Crystal & Case & Method & Remark & Result \\
\hline
breakup of surface-bound Al(CH3)3 into adsorbed Al(CH3)2 and CH3 fragments on the (321) face of molybdenum already carrying 3.6 N(CH3)2 per square nanometer & surface cell area 1.11 nm² & harmonic transition-state theory on RPBE//rev-vdW-DF2 & the layer rearranges into a higher form than its reference, and a lower one may exist; an adsorbed state may be short-lived; it may split as it lands; may be too fast, as any rise to the separated fragments isn't counted; the reactant is unbound in this method, so this means little & log10 of the forward rate constant in s⁻¹ at 200 °C 12.1; log10 of the forward rate constant in s⁻¹ at 300 °C 12.2; log10 of the forward rate constant in s⁻¹ at 400 °C 12.4 \\
the reaction Ru(acac)2(CO)2* → Ru(acac)(CO)2* + acac* on Ru(0001) precovered with 5.0 CH3 per nm² & 1.59 nm² cell, acac: acetylacetonate & harmonic transition-state theory on r2SCAN+rVV10//rev-vdW-DF2 & the same calculation in rev-vdW-DF2 missed its lab check on clean surfaces' barriers; may be too fast, as any rise to the separated fragments isn't counted & log10 of the forward rate constant in s⁻¹ at 200 °C -2.5; log10 of the forward rate constant in s⁻¹ at 300 °C 0.4; log10 of the forward rate constant in s⁻¹ at 400 °C 2.4 \\
breakdown of CHC(O)CCHCO already adsorbed on iridium (100) into CHCC(CH)O* and CO* & - & harmonic transition-state theory on rev-vdW-DF2 & this method missed its lab check on barriers & log10 of the forward rate constant in s⁻¹ at 200 °C 10.7; log10 of the forward rate constant in s⁻¹ at 300 °C 11.1; log10 of the forward rate constant in s⁻¹ at 400 °C 11.4; base-10 logarithm of the per-site reverse rate constant in s⁻¹ at 300 °C and unit coverages 2.1 \\
the reaction HCOOH* → HCOO* + H* on Rh(211) precovered with 1.7 acac per nm² & 1.78 nm² cell, acac: acetylacetonate & harmonic transition-state theory on optB88-vdW//rev-vdW-DF2 & the same calculation in rev-vdW-DF2 missed its lab check on clean surfaces' barriers & log10 of the forward rate constant in s⁻¹ at 200 °C 11.4; log10 of the forward rate constant in s⁻¹ at 300 °C 11.7; log10 of the forward rate constant in s⁻¹ at 400 °C 11.9; base-10 logarithm of the per-site reverse rate constant in s⁻¹ at 300 °C and unit coverages 3.5 \\